DFT results

Q: What does DFT (r2SCAN) give for an O atom (bonded to 1 Ga and 2 Zn; 2.98 Å from the defect) at an O vacancy holding one H (charge -1; as H on metal; the missing O was bonded to 2 In and 2 Zn; nearest metals In at 1.5 Å, In at 2.1 Å, Zn at 2.5 Å, Zn at 2.6 Å and Ga at 3.9 Å) in low-density a-InGaZnO$_4$ (ρ = 5.24 g/cm³) (remark: such values missed their lab check; a learned potential made the glass; metals trap two of the electrons, and in HSE06 such forms are almost never as stable as charge +1)?
A: The electric quadrupole coupling constant C_Q of the O-17 nucleus is 3.08 MHz and the electric-field-gradient (EFG) asymmetry η is 0.81.

Q: What does DFT (r2SCAN) give for an O atom (bonded to 4 In; 3.39 Å from the defect) (the lower in coupling of 2 such) at an O vacancy (charge 0; the missing O was bonded to 3 In; nearest metals In at 1.7 Å, In at 2.1 Å, In at 2.1 Å, In at 3.1 Å and In at 3.6 Å) in a-InGaZnO (In:Ga:Zn = 10:1:1) (remark: such values missed their lab check; a learned potential made the glass)?
A: The electric quadrupole coupling constant C_Q of the O-17 nucleus is -2.66 MHz and the electric-field-gradient (EFG) asymmetry η is 0.23.

Task: estimate the HSE06 on r2SCAN geometries result for an O atom (bonded to 1 In, 1 Ga and 1 Zn; 2.53 Å from the defect) at an O vacancy (charge 0; the missing O was bonded to 2 Ga and 1 Zn; nearest metals Ga at 1.4 Å, Ga at 1.7 Å, Zn at 2.0 Å, Zn at 3.0 Å and In at 3.2 Å) in a-InGaZnO (In:Ga:Zn = 2:1:2) (remark: such values missed their lab check; a learned potential made the glass).
Answer: electric quadrupole coupling constant C_Q of the O-17 nucleus 5.03 MHz

Task: estimate the HSE06 on r2SCAN geometries result for an O atom (bonded to 4 In at 2.13 to 2.25 Å) in In-Ga-O in the amorphous phase (In:Ga at. ratio 2:1) (defect-free, melt-quenched sample 2) (remark: such values missed their lab check; a learned potential made the glass).
Answer: electric quadrupole coupling constant C_Q of the O-17 nucleus -2.46 MHz

Q: What does LAK on r2SCAN geometries give for an O atom (bonded to 2 In and 1 Ga; 2.60 Å from the defect) at an O vacancy holding two H (charge 0; as two H on metals; the missing O was bonded to 1 In and 2 Ga; nearest metals Ga at 1.9 Å, Ga at 2.0 Å, In at 2.2 Å, In at 3.5 Å and Ga at 3.7 Å) in In-Ga-O in the amorphous phase (In:Ga at. ratio 1:1) (remark: such values missed their lab check; a learned potential made the glass)?
A: The electric quadrupole coupling constant C_Q of the O-17 nucleus is 4.77 MHz.

Task: estimate the HSE06 on r2SCAN geometries result for an O atom (neighbours Ga at 1.86 Å (which has 4 O), Ga at 1.94 Å (5 O), Ga at 2.13 Å (5 O), Zn at 2.17 Å (5 O); 3.79 Å from the defect) at an O vacancy holding one H (charge +1; as H on metal; the missing O was bonded to 1 In, 1 Ga and 2 Zn; nearest metals In at 1.9 Å, Zn at 2.0 Å, Zn at 2.1 Å, Ga at 2.2 Å and Ga at 3.6 Å) in a-InGaZnO (In:Ga:Zn = 2:1:1) (remark: such values missed their lab check; a learned potential made the glass).
Answer: electric quadrupole coupling constant C_Q of the O-17 nucleus 3.90 MHz and electric-field-gradient (EFG) asymmetry η 0.30

Task: estimate the DFT (r2SCAN) result for an O atom (bonded to 4 In at 2.15 to 2.33 Å) in glassy In$_2$O$_3$ (defect-free, melt-quenched sample 4) (remark: such values missed their lab check; a learned potential made the glass).
Answer: electric quadrupole coupling constant C_Q of the O-17 nucleus 3.42 MHz and electric-field-gradient (EFG) asymmetry η 0.71

Task: estimate the DFT (r2SCAN) result for an O atom (bonded to 4 In at 2.11 to 2.27 Å) in In-Zn-O in the amorphous phase (In:Zn at. ratio 1:2) (defect-free, melt-quenched sample 2) (remark: such values missed their lab check; a learned potential made the glass).
Answer: electric quadrupole coupling constant C_Q of the O-17 nucleus 2.33 MHz and electric-field-gradient (EFG) asymmetry η 0.44

Q: What does LAK on r2SCAN geometries give for an O atom (bonded to 1 In, 1 Ga and 2 Zn; 3.97 Å from the defect) at an O vacancy (charge +2; the missing O was bonded to 1 In, 1 Ga and 1 Zn; nearest metals Zn at 2.4 Å, In at 2.9 Å, Ga at 3.2 Å, Ga at 3.3 Å and Ga at 3.4 Å) in amorphous In-Ga-Zn oxide (In:Ga:Zn = 1:3:2) (remark: such values missed their lab check; a learned potential made the glass)?
A: The electric quadrupole coupling constant C_Q of the O-17 nucleus is -2.10 MHz.

Task: estimate the LAK on r2SCAN geometries result for an O atom (bonded to 2 In and 1 Zn at 1.91 to 2.15 Å) in In-Zn-O in the amorphous phase (In:Zn at. ratio 2:1) (defect-free, melt-quenched sample 2) (remark: such values missed their lab check; a learned potential made the glass).
Answer: electric quadrupole coupling constant C_Q of the O-17 nucleus 4.29 MHz

Task: estimate the DFT (r2SCAN) result for an O atom (bonded to 2 In, 2 Ga and 1 Zn at 1.90 to 2.37 Å) in a-InGaZnO (In:Ga:Zn = 2:2:1) (defect-free, melt-quenched sample 3) (remark: such values missed their lab check; a learned potential made the glass).
Answer: electric quadrupole coupling constant C_Q of the O-17 nucleus -2.39 MHz and electric-field-gradient (EFG) asymmetry η 0.73

Q: What does DFT (r2SCAN) give for an O atom (bonded to 3 In and 1 Ga; 2.80 Å from the defect) at an O vacancy holding two H (charge +2; as one H on metal and a hydroxyl; the missing O was bonded to 1 In and 2 Ga; nearest metals In at 1.8 Å, Ga at 1.8 Å, Ga at 2.7 Å, Ga at 2.9 Å and Ga at 3.5 Å) in In-Ga-O in the amorphous phase (In:Ga at. ratio 3:1) (remark: such values missed their lab check; a learned potential made the glass)?
A: The electric quadrupole coupling constant C_Q of the O-17 nucleus is 3.36 MHz and the electric-field-gradient (EFG) asymmetry η is 0.20.